[HSE] Sn2As3P in Pbam, #55: enthalpy of formation = -0.02 eV per atom
[r2SCAN+rVV10] Zn3Sn2P4Te in F222, #22: enthalpy of formation = -0.31 eV per atom
[r²SCAN] NiSi4P3 in R3m, #160: enthalpy of formation = -0.19 eV per atom
[rev-vdW-DF2] SnGeSe2 in Pmn2_1, #31: enthalpy of formation = -0.35 eV per atom
[HSEsol] Li2MgSnGeTe4 in R3m, #160: enthalpy of formation = -0.64 eV per atom
[r2SCAN+rVV10] (NO)(BF4) in P2_12_12_1, #19: enthalpy of formation = -2.08 eV per atom
[r2SCAN+U] CrF2 in P4_2/mnm, #136: enthalpy of formation = -2.65 eV per atom; vs measured: CrF2 (P21/c): formation enthalpy -181 kcal/mol (single crystal, 298 K)
[r2SCAN+rVV10] Cs2SnCl4 in I4/mmm, #139: enthalpy of formation = -1.87 eV per atom
[r²SCAN] Cs6K4Pd3Pt2C10 in C2/m, #12: enthalpy of formation = -0.10 eV per atom
[r2SCANh] Li2Ti5Mo3O20 in Pnc2: enthalpy of formation = -2.73 eV per atom
[r²SCAN] NbO(AsO4) in P212121: enthalpy of formation = -2.11 eV per atom
[r²SCAN] BeTi4O9 in C2/c: enthalpy of formation = -3.23 eV per atom
[r²SCAN] W3O7N in Amm2, #38: enthalpy of formation = -2.01 eV per atom
[r2SCAN+rVV10] CsCu2VTe4 in Ama2, #40: enthalpy of formation = -0.54 eV per atom
[r2SCAN+U] Ni2SiO4 in Fd-3m: enthalpy of formation = -2.05 eV per atom; vs measured: formation enthalpy -328 kcal/mol (spinel, 298 K)
[r²SCAN] Tl2Ti2O5 in C2/m: enthalpy of formation = -2.47 eV per atom